## A15 CoV3, palladium at the cobalt position (Pd_{Co}), substituted fraction x = 1/8
r2SCAN+rVV10 results
substitutional energy: 0.1 eV

## CaNRhSi [P4/nmm, No. 129]
DFT-PBEsol results
remark: without LO-TO splitting
highest-frequency Γ mode without LO–TO splitting: 970 cm⁻¹

## Cd3MgSe4 [P-43m, No. 215]
MACE-MPA-0+D3(BJ) (machine-learned potential) results
polycrystalline P-wave velocity: 3.528 km/s
S-wave velocity of the polycrystalline material: 1.595 km/s
Debye temperature from elastic constants: 176.0 K

## O6PbRu2(10-11) slab [P-31m, No. 162], 13.4 Å thick film
DFT (r2SCAN) results
work function Φ: 5.8 eV

## As2Ba2Mn3O2(1 0 0) slab [I4/mmm, No. 139], 3.9 Å thick film
PBEsol+DMFT results
remark: not the ground state
largest lasting magnetic moment of any d shell in the paramagnetic regime: 4.594 μ_B
maximum short-time (τ = 0) d-shell moment: 4.633 μ_B

## As2HgRa2 [P4/mbm, No. 127], bismuth at the arsenic position (Bi_{As}), substituted fraction x = 1/12
DFT (r2SCAN) results
electronic DOS in a window of about ±0.4 eV centered on the Fermi energy: 0.371 states/eV per atom

## MnFeCoPd [P4mm], (110) surface, 7.7 Å film
GAM results
electronic DOS in a window of about ±0.2 eV centered on the Fermi energy: 0.809 states/eV per atom
spin polarization near the Fermi level: -62.28 %
maximum local spin moment: 4.048 μ_B

## F2NpO2 [R-3m, No. 166], isolated sheet, 1 monolayer
hybrid DFT (HSE06) results
valence band maximum below the vacuum level: 9.6 eV

## In2O7Si2 [C2/m, No. 12], antimony at the indium position (Sb_{In}), substituted fraction x = 1/10
DFT (r2SCAN) results
lattice parameter a: 6.690 angstrom
unit cell dimension b: 8.651 angstrom
length of lattice vector c: 4.695 angstrom
⟨d⟩ from the doped site to its 6 NNs: 2.280 angstrom
volumetric strain based on volume per atom: 0.669 %

## BaPdAg2In4 [R-3m], Fe substituting for Pd, 1 in 4
BEEF-vdW results
remark: doubtful
net spin magnetization integrated over the cell: 2.224 μ_B

## BeZn3Te4 [I-42m], (100) surface, 11.9 Å film
HISS results
calculated band gap: 1.9 eV

## bridgmanite (MgSiO3) [Pnma], Mo substituting for Mg, 1 in 8
AM05 results
net spin magnetization integrated over the cell: 2 μ_B
maximum local spin moment: 1.594 μ_B